First-principles data

Si2N2O (Cmc21) by HSE06@PBE → calculated widest gap near the Fermi level 6.504 eV, calculated gap between filled and empty levels 6.504 eV
SiS2-type beryllium chloride, Se dopant on a Cl site, 25% Se by HSE06@PBE → calculated widest gap near the Fermi level 3.937 eV, calculated gap between filled and empty levels 1.938 eV, net spin moment of the cell 1 μB, largest spin moment on one atom 0.368 μB
Te2GeO6 (P21/c, monoclinic), F dopant on an O site (site 1 of 3), 4.17% F by PBEsol → calculated widest gap near the Fermi level 2.017 eV, calculated gap between filled and empty levels 0.590 eV
Al8Se5S3 (P3m1) by r2SCAN0 → calculated widest gap near the Fermi level 2.785 eV, calculated gap between filled and empty levels 2.785 eV
CuAu-ordered InAlAs2 (P-4m2), neutral As-on-Al antisite, under +2% of biaxial strain in the (001) plane, 32-atom cell by HSE06@PBE → calculated widest gap near the Fermi level 0.739 eV, calculated gap between filled and empty levels 0.739 eV
SnZrS2Se2 (P3m1, trigonal) by LDA (VWN) → calculated widest gap near the Fermi level 0.424 eV, calculated gap between filled and empty levels 0.424 eV
marcasite FeS2 (Pnnm), Cl substituting for S, 1 in 16 by LDA (remark: doubtful: the moment doesn't fit the electron count, so bands are partly filled on this k-mesh) → calculated widest gap near the Fermi level 0.472 eV, calculated gap between filled and empty levels 0.000 eV
silver iodate (P63, hexagonal) by HSE06 → calculated widest gap near the Fermi level 3.760 eV, calculated gap between filled and empty levels 3.760 eV [experiment: AgIO3 (Pca21): band gap = 3.4 eV (approximate value)]
antimony sulfide, freestanding sheet, under -0.5% of biaxial strain in its plane by HSEsol → calculated widest gap near the Fermi level 1.091 eV, calculated gap between filled and empty levels 1.091 eV
InGa3Te2Se2 (P3m1), Sn substituting for In, 25% Sn by r2SCAN+D3(BJ) (remark: doubtful) → calculated widest gap near the Fermi level 0.308 eV
Ge2SiN4 (P21/m, monoclinic) by HSE06 → calculated widest gap near the Fermi level 4.341 eV, calculated gap between filled and empty levels 4.341 eV
strontium dialuminate (C2/c, monoclinic), neutral interstitial Sr, 24-atom cell by r²SCAN → calculated widest gap near the Fermi level 2.942 eV, calculated gap between filled and empty levels 2.942 eV [experiment: SrAl4O7 (C2/c): optical gap = 5.11 eV (powder, doped with 15% Dy3+, combustion synthesis, UV absorption)]
LiNbO2 (P63/mmc), neutral O vacancy, 32-atom cell by r²SCAN → calculated widest gap near the Fermi level 1.270 eV, calculated gap between filled and empty levels 1.270 eV
zinc silicon nitride (R3m, rhombohedral) by rVV10 → calculated widest gap near the Fermi level 0.727 eV, calculated gap between filled and empty levels 0.727 eV
SnPbTe2 (R-3m, rhombohedral), Bi dopant on a Te site, 1 in 14 by r2SCAN+rVV10 → calculated widest gap near the Fermi level 0.407 eV, calculated gap between filled and empty levels 0.000 eV
SnPtS4 (P2/m, monoclinic) by PBE+D3(BJ) → calculated widest gap near the Fermi level 0.663 eV, calculated gap between filled and empty levels 0.663 eV